Calculated properties

The band of the antisymmetric C-H stretch of CH3 bonded to O (the lower in wavenumber of 2 such; one mode per cell) at the reacting site after the step O-H* + O-Hf(OMe)3* → (O)2Hf(OMe)2* + MeOH (earlier: Hf(OMe)4 monomer binds at O-H and loses OMe as MeOH) on amorphous SiO2 with a surface OH density of 4.1 nm⁻² (1.5 nm² cell) was studied in DFT-PBEsol (remark: such values missed their lab check in r2SCAN+rVV10; one small patch, and a learned potential made the glass; the product may have lower forms), where its ν̃_harm equals 2941 1/cm.